Crystal	Space group	Case	Method	Remark	Result	measured
Hf2ZrS4Se2	-	Nb-on-Zr substitution (Nb_Zr) in a sheet, 1 in 4	r²SCAN	-	E_vac − E_CBM 5.34 eV	-
Ta2NbSi2	P4/mbm	-	MS-B86bl	-	mean atomic volume 15.7 A^3/atom	-
Cs3KTe2Cl8I4	P-4m2	-	GGA-PBEsol	-	mean atomic volume 35.3 A^3/atom	-
manganese rhodium germanide Mn2Rh3Ge	P-3m1	-	HSE	doubtful: it includes the strain energy of another functional's geometry	formation energy per atom -0.74 eV/atom	-
magnesium acetylide	P42/mnm	Ir-on-Mg substitution (Ir_Mg), 1 in 16	HSE	-	substitutional energy 2.33 eV	-
scheelite strontium tungstate	I41/a	(101)-oriented surface, 4.9 Å film	vdW-DF-C09	-	ionization potential (IP) 6.69 eV	-
La2WO6	P21/c	-	AM05	doubtful: it includes the strain energy of another functional's geometry	formation energy per atom -3.10 eV/atom	La2WO6 (phase not stated): formation enthalpy = -2807 kJ/mol
Zr2TaFe intermetallic	P4mm	(110)-oriented surface, 8.8 Å film	GGA-PBEsol	-	magnetization M 0.00 Bohr magnetons per atom	-